{"formula": "Sc3RuGa3Ge2", "sg": "P-62m", "xc": "PBEsol+DMFT", "theoretical VBM–CBM gap [eV]": 0.00}
{"formula": "Sb2S3", "sg": "R-3c", "case": "at 0.5 GPa", "xc": "DFT (PBEsol)", "remark": "doubtful: it relaxed to a cell whose proportions differ from the given one's by over 8%", "directionally averaged hole effective mass (harmonic mean) [m0]": 0.234, "optical transition energy (median) [eV]": 2.679}